With rev-vdW-DF2, we obtain for solid Al2(tBu)4(N2H4)(N2H2) (molecular crystal, space group C2/c, 2 formula units per primitive cell) an average aluminum–nitrogen bond length of 1.970 angstrom, an average aluminum–carbon bond length of 2.009 angstrom, a smallest intermolecular N–H separation of 1.91 angstrom, a shortest nonbonded N...N distance between molecules of 2.86 angstrom, a shortest nonbonded H...H distance between molecules of 2.18 angstrom and a smallest intermolecular Al–N separation of 4.35 angstrom.
Calculations on solid Al(C9H15N2)(Me)2 (C9H15N2 has SMILES CC(C)(C)NCc1ccc[n-]1) (molecular crystal, space group P21/c, 4 formula units per primitive cell) with rev-vdW-DF2 yield an average aluminum–nitrogen bond length of 1.972 angstrom, an average aluminum–carbon bond length of 1.976 angstrom, a smallest intermolecular C–H separation of 2.29 angstrom, a smallest intermolecular N–H separation of 2.69 angstrom, a shortest nonbonded H...H distance between molecules of 2.30 angstrom and a smallest intermolecular Al–C separation of 4.26 angstrom.
Calculations on solid Al(iPr-amd)3 (molecular crystal, space group R3, 1 formula unit per primitive cell, hypothetical packing copied from the In analogue, an ordered model of a disordered crystal) with rev-vdW-DF2 yield an average aluminum–nitrogen bond length of 2.028 angstrom, a smallest intermolecular C–H separation of 2.85 angstrom, a shortest nonbonded C...C distance between molecules of 3.42 angstrom and a shortest nonbonded H...H distance between molecules of 2.36 angstrom.
Calculations on solid Al(C7H13N2)(Me)2 (C7H13N2 has SMILES CN=C(C)C=C(C)[N-]C) (molecular crystal, space group Pmmn, 2 formula units per primitive cell) with rev-vdW-DF2 yield an average aluminum–nitrogen bond length of 1.916 angstrom, an average aluminum–carbon bond length of 1.983 angstrom, a shortest nonbonded H...H distance between molecules of 2.21 angstrom, a smallest intermolecular N–H separation of 2.81 angstrom and a shortest nonbonded C...C distance between molecules of 3.56 angstrom.